Computed values

3C-SiC (F-43m) with Be on 6.25% of the Si sites (3.0×10²¹ cm⁻³) (periodic array of neutral dopants, at the undoped r2SCAN lattice, site symmetry -43m, no spin-orbit coupling) was studied in HSE06 on r2SCAN geometries (remark: not checked against measurements; another form is close in energy, and other methods may prefer it; its carriers are neither clearly free nor bound; the valence band edge is ill-defined), where its calculated mean energy of the 2nd-lowest spin-minority impurity band within the band gap above the VB edge equals 0.54 eV, its calculated lowest energy of the second-lowest minority-spin intragap impurity band above the VB edge equals 0.17 eV, its calculated top edge of the second-lowest spin-minority impurity band in the band gap relative to the valence band maximum equals 0.83 eV, its fractional occupancy of the second-lowest impurity band in the band gap, minority spin equals 15 %, its share of the second-lowest minority-spin impurity band in the gap residing on Be equals 9 % and its weight of the second-lowest minority-spin in-gap impurity band on the atoms neighboring Be equals 42 %.